Calculated properties

Q: What does r2SCAN+D3(BJ) give for C₈H₃₂N₄O₁₆P₄ (I4̄) (under an applied pressure of 4 GPa)?
A: The frequency of the lowest Γ-point optical mode (negative values denote imaginary frequencies) is 62.56 cm⁻¹.

Task: estimate the SevenNet-l3i5 (machine-learned potential) result for La2Zr2S7 (Fd-3m).
Answer: frequency of the lowest Γ-point optical mode (negative values denote imaginary frequencies) 26.87 cm⁻¹

Q: What does PET-OMAD-S (machine-learned potential) give for Cd₃Sn₂S₃Te₂ (R3m)?
A: The frequency of the lowest Γ-point optical mode (negative values denote imaginary frequencies) is 33.61 cm⁻¹.

Q: What does rVV10 give for Pb2CdZnO2S2 (P3m1)?
A: The frequency of the lowest Γ-point optical mode (negative values denote imaginary frequencies) is 30.98 cm⁻¹.

Task: estimate the GGA-PBEsol result for KAuCdSe₂ (P2/c).
Answer: frequency of the lowest Γ-point optical mode (negative values denote imaginary frequencies) 13.42 cm⁻¹

Q: What does PET-OMat-S (machine-learned potential) give for AgAu5P (P4/mmm)?
A: The frequency of the lowest Γ-point optical mode (negative values denote imaginary frequencies) is 47.53 cm⁻¹.

Task: estimate the PET-OMAD-S (machine-learned potential) result for SrLaLiSTe2 (Cmcm).
Answer: frequency of the lowest Γ-point optical mode (negative values denote imaginary frequencies) 46.72 cm⁻¹

Task: estimate the MACE-MPA-0 (machine-learned potential) result for CaGdIrPt (Amm2).
Answer: frequency of the lowest Γ-point optical mode (negative values denote imaginary frequencies) 69.33 cm⁻¹

Q: What does GFN1-xTB (tight binding) give for RuIr₈ (I4/mmm)?
A: The frequency of the lowest Γ-point optical mode (negative values denote imaginary frequencies) is 38.87 cm⁻¹.

Task: estimate the rVV10 result for Ca₄PdCuZn₂ (P6̄m2).
Answer: frequency of the lowest Γ-point optical mode (negative values denote imaginary frequencies) 30.95 cm⁻¹

Task: estimate the PET-OMAD-S (machine-learned potential) result for Zr₃Ti₃C₂N₄ (Pmm2).
Answer: frequency of the lowest Γ-point optical mode (negative values denote imaginary frequencies) 131.7 cm⁻¹

Task: estimate the PET-MAD-S 1.6 (machine-learned potential) result for CsICl₆ (R3̄).
Answer: frequency of the lowest Γ-point optical mode (negative values denote imaginary frequencies) 38.21 cm⁻¹

Q: What does PET-OMat-S+D3(BJ) (machine-learned potential) give for ZrSn₂PtSe₈ (P2/m)?
A: The frequency of the lowest Γ-point optical mode (negative values denote imaginary frequencies) is -75.00 cm⁻¹.

Task: estimate the vdW-DF-cx result for MgIn2 (I4/mmm).
Answer: frequency of the lowest Γ-point optical mode (negative values denote imaginary frequencies) 59.32 cm⁻¹

Q: What does r2SCAN+D3(BJ) give for C₂₄H₂₀ClNO₂Se₂ (P1̄)?
A: The frequency of the lowest Γ-point optical mode (negative values denote imaginary frequencies) is 24.37 cm⁻¹.

Task: estimate the GGA-PBEsol result for Ni₂Co₄Al₃ (P3̄m1).
Answer: frequency of the lowest Γ-point optical mode (negative values denote imaginary frequencies) 16.70 cm⁻¹